Simulation summary

Sr2TaPt7P3 (I-4m2) was studied in r2SCAN meta-GGA, where its position of the reflectivity dip equals 490 nm and its reflectance at the local minimum of the reflection spectrum equals 43 %.
LuBa2O4 (I4/mmm, tetragonal) was studied in r2SCAN meta-GGA, where its position of the reflectivity dip equals 480 nm and its reflectance at the local minimum of the reflection spectrum equals 4 %.